DFT results

Ca3 O7 Sn2 (Cmcm), hole carriers; r2SCAN + SOC; Seebeck coefficient (1e+18 cm⁻³ doping, 300 K) 651 μV K⁻¹; Seebeck coefficient (1e+19 cm⁻³ doping, 300 K) 453 μV K⁻¹; Seebeck coefficient (1e+20 cm⁻³ doping, 300 K) 259 μV K⁻¹; Seebeck coefficient (1e+21 cm⁻³ doping, 300 K) 96 μV K⁻¹
NaLuS2 (R-3m), holes; HSE06 + SOC; Seebeck coefficient (1e+18 cm⁻³ doping, 300 K) 488 μV K⁻¹; Seebeck coefficient (1e+19 cm⁻³ doping, 300 K) 295 μV K⁻¹; Seebeck coefficient (1e+20 cm⁻³ doping, 300 K) 140 μV K⁻¹; Seebeck coefficient (1e+21 cm⁻³ doping, 300 K) 67 μV K⁻¹
B2 Be2 Ca1 F1 K1 O6 (P3̄1c), hole carriers; HSE06 + SOC; Seebeck coefficient (1e+18 cm⁻³ doping, 300 K) 755 μV K⁻¹; Seebeck coefficient (1e+19 cm⁻³ doping, 300 K) 557 μV K⁻¹; Seebeck coefficient (1e+20 cm⁻³ doping, 300 K) 358 μV K⁻¹; Seebeck coefficient (1e+21 cm⁻³ doping, 300 K) 158 μV K⁻¹
Cu4 Hf1 Te4 (I4̄2m), conduction electrons; HSE06 + SOC; Seebeck coefficient (1e+18 cm⁻³ doping, 300 K) -571 μV K⁻¹; Seebeck coefficient (1e+19 cm⁻³ doping, 300 K) -373 μV K⁻¹; Seebeck coefficient (1e+20 cm⁻³ doping, 300 K) -187 μV K⁻¹; Seebeck coefficient (1e+21 cm⁻³ doping, 300 K) -51 μV K⁻¹
Ba2 La1 O8 Ta1 Zn2 (P4/mmm), conduction electrons; HSE06 + SOC; Seebeck coefficient (1e+18 cm⁻³ doping, 300 K) -456 μV K⁻¹; Seebeck coefficient (1e+19 cm⁻³ doping, 300 K) -258 μV K⁻¹; Seebeck coefficient (1e+20 cm⁻³ doping, 300 K) -74 μV K⁻¹
Ag1 S3 Sn2 Te1 (R3̄m), hole carriers; HSE06 + SOC; Seebeck coefficient (1e+18 cm⁻³ doping, 300 K) 603 μV K⁻¹; Seebeck coefficient (1e+19 cm⁻³ doping, 300 K) 405 μV K⁻¹; Seebeck coefficient (1e+20 cm⁻³ doping, 300 K) 209 μV K⁻¹; Seebeck coefficient (1e+21 cm⁻³ doping, 300 K) 53 μV K⁻¹
MgAl2S4 (R-3m), electrons; HSE06 + SOC; Seebeck coefficient (1e+18 cm⁻³ doping, 300 K) -543 μV K⁻¹; Seebeck coefficient (1e+19 cm⁻³ doping, 300 K) -347 μV K⁻¹; Seebeck coefficient (1e+20 cm⁻³ doping, 300 K) -169 μV K⁻¹; Seebeck coefficient (1e+21 cm⁻³ doping, 300 K) -61 μV K⁻¹
Cs2LiScCl6 (R-3m), holes; HSE06 + SOC; Seebeck coefficient (1e+18 cm⁻³ doping, 300 K) 628 μV K⁻¹; Seebeck coefficient (1e+19 cm⁻³ doping, 300 K) 432 μV K⁻¹; Seebeck coefficient (1e+20 cm⁻³ doping, 300 K) 253 μV K⁻¹; Seebeck coefficient (1e+21 cm⁻³ doping, 300 K) 144 μV K⁻¹
Ag1 O8 Sc1 Se2 (C2/m), conduction electrons; r2SCAN + SOC; Seebeck coefficient (1e+18 cm⁻³ doping, 300 K) -439 μV K⁻¹; Seebeck coefficient (1e+19 cm⁻³ doping, 300 K) -251 μV K⁻¹; Seebeck coefficient (1e+20 cm⁻³ doping, 300 K) -123 μV K⁻¹; Seebeck coefficient (1e+21 cm⁻³ doping, 300 K) -47 μV K⁻¹
Ba1 Pd2 Se4 (P2₁/m), conduction electrons; r2SCAN + SOC (remark: The undoped crystal's own electrons and holes change the coefficient by 10 μV/K or more up to 10¹⁸ per cm³ at 600 K and up to 10¹⁹ at 900 K, and the second set's often at heavier doping and lower temperature too. Those values hang on the gap, and on giving electrons and holes the same relaxation time. r2SCAN usually makes a gap too narrow. HSE06 gives these bands a gap of 1.09 eV); Seebeck coefficient (1e+18 cm⁻³ doping, 300 K) -462 μV K⁻¹; Seebeck coefficient (1e+19 cm⁻³ doping, 300 K) -267 μV K⁻¹; Seebeck coefficient (1e+20 cm⁻³ doping, 300 K) -96 μV K⁻¹; Seebeck coefficient (1e+21 cm⁻³ doping, 300 K) -17 μV K⁻¹
Sr6Cu(CN2)2N3 (P21/c), holes; HSE06 + SOC (remark: The holes are so heavy that they may hop rather than move in bands, which the calculation assumes); Seebeck coefficient (1e+18 cm⁻³ doping, 300 K) 765 μV K⁻¹; Seebeck coefficient (1e+19 cm⁻³ doping, 300 K) 566 μV K⁻¹; Seebeck coefficient (1e+20 cm⁻³ doping, 300 K) 368 μV K⁻¹; Seebeck coefficient (1e+21 cm⁻³ doping, 300 K) 166 μV K⁻¹
beta-Al2TiO5 (Cmcm), holes; r2SCAN + SOC; Seebeck coefficient (1e+18 cm⁻³ doping, 300 K) 524 μV K⁻¹; Seebeck coefficient (1e+19 cm⁻³ doping, 300 K) 328 μV K⁻¹; Seebeck coefficient (1e+20 cm⁻³ doping, 300 K) 149 μV K⁻¹; Seebeck coefficient (1e+21 cm⁻³ doping, 300 K) 65 μV K⁻¹